Computed values

At the PBEsol at r2SCAN's lattice level, the vacancy–carbon complex (VP–CP) in indium monophosphide (defect charge +2, Cs point symmetry) shows a C–In separation averaged over 3 neighbours of the defect's carbon atom (64-site supercell, single-k-point sampling) of 2.201 Å.